DFT results

Compound; Symmetry; System; Theory; Remark; Result
AgBSe2; I-42d; -; TASK; doubtful; hole effective mass mh* harmonically averaged over directions 0.453 m_0
TiRhNi₂; #139; at a pressure of 4.5 GPa; r²SCAN; -; lowest Γ-point phonon frequency excluding acoustic modes (imaginary reported as negative) 172.7 cm⁻¹
NbNiRhAl₃; #139; -; PET-OMat-S (machine-learned potential); -; "VRH shear modulus G 65.60 GPa; Hill-averaged Young's modulus 173.1 GPa; highest phonon frequency at q = 0 for the cell used in the calculation 347.1 cm⁻¹; mixing energy relative to NbNi₂Al₃ and NbRh₂Al₃ in the P4/mmm structure 23.71 meV per atom; Poisson's ratio (Voigt–Reuss–Hill average) 0.319; longitudinal wave velocity of the polycrystalline aggregate 6.145 km/s"
Ca6S5Se; C2/m; -; BEEF-vdW; doubtful; me* 0.45 m_0
CoZn₃; #139; -; r²SCAN; "doubtful: a missing or small moment may come from starting with too little spin, or none; without LO-TO splitting"; highest-frequency Γ mode without LO–TO splitting 228 cm⁻¹
Na₂LiTlI₄; #65; biaxially strained by +1% in the (010) plane; GGA-PBEsol; -; average volume per atom 33 Å3/atom
Sc₈Zr₂ZnHg; #139; -; MS-PBEl; doubtful: it includes the strain energy of another functional's geometry; formation enthalpy -0.1 eV atom⁻¹
MgCd₃Zn₂Se₆; #156; -; HSEsol; -; computed Eg 1.7 eV
La₂Rh; #164; -; r²SCAN; -; "ρ0λ within the basal plane 16.50 10⁻¹⁶ Ω m²; ρ0λ along c 13.56 10⁻¹⁶ Ω m²"
ReMoS₃Te; #156; -; optPBE-vdW; -; "c33 40.69 GPa; c44 8.81 GPa; Poisson's ratio (Voigt–Reuss–Hill average) 0.248"
B₂Al₅As₄Sb₃; #160; -; HSE; -; computed Eg 0.0 eV
BaSr₂MgSi₂O₈; #164; -; CAM-B3LYP; -; lowest Γ-point phonon frequency excluding acoustic modes (imaginary reported as negative) 70.18 cm⁻¹
TaV₂C₂; #166; using the HfV₂C₂ cell parameters; MACE-MPA-0 (machine-learned potential); -; lowest Γ-point phonon frequency excluding acoustic modes (imaginary reported as negative) 128.3 cm⁻¹
Sr₂Au₃Si; #25; -; PET-MAD-S 1.6 (machine-learned potential); -; highest phonon frequency at q = 0 for the cell used in the calculation 335.4 cm⁻¹
CdGa2GeAs4; I-42m; -; r²SCAN; -; average volume per atom 24 Å3/atom
In₂Ga₂SSe₃; #160; -; r²SCAN0+SOC; -; computed lowest direct band-gap energy E_dir 2.151 eV
Ca2CdZn2Te5; I-4m2; -; GGA-PBEsol; -; computed lowest direct band-gap energy E_dir 1.213 eV
HfAgInSn; Pmmm; -; GGA-PBEsol; without LO-TO splitting; highest-frequency Γ mode without LO–TO splitting 173 cm⁻¹
Cd₂PbSe₂S₂; #42; -; LAK; -; formation enthalpy -0.5 eV atom⁻¹
MoRu4Al3; P4/mmm; -; SevenNet-0 (machine-learned potential); -; "c44 57.50 GPa; Poisson's ratio (Voigt–Reuss–Hill average) 0.384; longitudinal wave velocity of the polycrystalline aggregate 6.169 km/s; transverse wave speed cT in a polycrystalline solid 2.678 km/s; Debye temperature (elastic) 374.3 K"
MgPb₂SnSe₄; #12; -; mBEEF; doubtful: it includes the strain energy of another functional's geometry; formation enthalpy -0.6 eV atom⁻¹
TaPt2Ag; I4/mmm; -; GGA-PBEsol; -; "lowest Γ-point phonon frequency excluding acoustic modes (imaginary reported as negative) 120.5 cm⁻¹; basal-plane resistivity due to electron-phonon scattering at 300 K 29.29 uOhm cm; phonon resistivity ρph parallel to c at T = 300 K 26.09 uOhm cm; λe-ph 0.223; electron MFP at 300 K 9.593 nm"
ordered GaAs₀.₇₅Sb₀.₂₅; #160; -; r²SCAN; -; average volume per atom 24 Å3/atom
Ce2TiAlO6; R-3; -; r²SCAN; -; magnetization M 0.3 μB/atom